Calculated properties

At the r2SCAN level, CaNiAsH2 (P63/mmc) shows an imaginary part of the interband dielectric function at 0.5 eV of 9.0, an imaginary part of the interband dielectric function at 0.75 eV of 16, an imaginary part of the interband dielectric function at 1 eV of 23, an imaginary part of the interband dielectric function at 1.25 eV of 17, an imaginary part of the interband dielectric function at 1.5 eV of 8.2 and an imaginary part of the interband dielectric function at 2 eV of 8.8.

At the r²SCAN+U level, cubic YNi7O12 (Im-3, no. 204) shows an imaginary part of the interband dielectric function at 0.5 eV of 23, an imaginary part of the interband dielectric function at 0.75 eV of 15, an imaginary part of the interband dielectric function at 1 eV of 8.7, an imaginary part of the interband dielectric function at 1.25 eV of 11, an imaginary part of the interband dielectric function at 1.5 eV of 8.4 and an imaginary part of the interband dielectric function at 2 eV of 5.7.

According to r2SCAN, ZrTi4Rh5 (P4/mmm) has an imaginary part of the interband dielectric function at 0.5 eV of 72, an imaginary part of the interband dielectric function at 0.75 eV of 60, an imaginary part of the interband dielectric function at 1 eV of 30, an imaginary part of the interband dielectric function at 1.25 eV of 22, an imaginary part of the interband dielectric function at 1.5 eV of 22 and an imaginary part of the interband dielectric function at 2 eV of 15.

At the r2SCAN level, cubic EuBe13 (Fm-3c, no. 226) shows an imaginary part of the interband dielectric function at 0.5 eV of 61, an imaginary part of the interband dielectric function at 0.75 eV of 39, an imaginary part of the interband dielectric function at 1 eV of 28, an imaginary part of the interband dielectric function at 1.25 eV of 32, an imaginary part of the interband dielectric function at 1.5 eV of 25 and an imaginary part of the interband dielectric function at 2 eV of 18.

According to r2SCAN, cubic Ba2YPdO6 (Fm-3m, no. 225) has an imaginary part of the interband dielectric function at 3 eV of 4.7 and an imaginary part of the interband dielectric function at 5 eV of 6.0.

At the r2SCAN level, monoclinic Pd3Pt2In (P21/m, no. 11) shows an imaginary part of the interband dielectric function at 3 eV of 11 and an imaginary part of the interband dielectric function at 5 eV of 5.1.

According to r2SCAN, orthorhombic Y6Rh5Pd (Cmmm, no. 65) has an imaginary part of the interband dielectric function at 3 eV of 9.7 and an imaginary part of the interband dielectric function at 5 eV of 8.9.

According to r²SCAN+rVV10, tetragonal La2Ge2Bi (P4/mbm, no. 127) has an imaginary part of the interband dielectric function at 3 eV of 14 and an imaginary part of the interband dielectric function at 5 eV of 8.6.

According to r2SCAN, Au2AlSn (R-3m) has an imaginary part of the interband dielectric function at 0.5 eV of 78, an imaginary part of the interband dielectric function at 0.75 eV of 56, an imaginary part of the interband dielectric function at 1 eV of 45, an imaginary part of the interband dielectric function at 1.25 eV of 37, an imaginary part of the interband dielectric function at 1.5 eV of 32 and an imaginary part of the interband dielectric function at 2 eV of 25.

At the r2SCAN level, rhombohedral YMg2Ag2Sn2 (R-3m, no. 166) shows an imaginary part of the interband dielectric function at 0.5 eV of 7.6, an imaginary part of the interband dielectric function at 0.75 eV of 6.4, an imaginary part of the interband dielectric function at 1 eV of 10, an imaginary part of the interband dielectric function at 1.25 eV of 15, an imaginary part of the interband dielectric function at 1.5 eV of 21 and an imaginary part of the interband dielectric function at 2 eV of 23.

According to r2SCAN, monoclinic Ti2TaPd8 (C2/m, no. 12) has an imaginary part of the interband dielectric function at 3 eV of 26 and an imaginary part of the interband dielectric function at 5 eV of 8.1.

According to r2SCAN, orthorhombic Ta3Ru4Zn (Pmmm, no. 47) has an imaginary part of the interband dielectric function at 0.5 eV of 42, an imaginary part of the interband dielectric function at 0.75 eV of 28, an imaginary part of the interband dielectric function at 1 eV of 24, an imaginary part of the interband dielectric function at 1.25 eV of 22, an imaginary part of the interband dielectric function at 1.5 eV of 22 and an imaginary part of the interband dielectric function at 2 eV of 27.